Computed values

Task: estimate the HSE06 ΔSCF on r2SCAN+rVV10 geometries result for a surface Zr atom (bonded to 6 O, and to N of the adsorbate; 1.3 Å below the adsorbate-free surface's top heavy atom) beside intact adsorbed BuNH2 on hydroxylated m-ZrO₂(1̄11) at a bridging OH coverage of 4.5 nm⁻² (adsorbed at an areal density of 0.75/nm²) (remark: its lab check passed, but had no case like this; a bond of the surface opens; less sure for a transition metal in a compound).
Answer: XPS chemical shift of Zr 3d5/2 from the substrate component 0.22 eV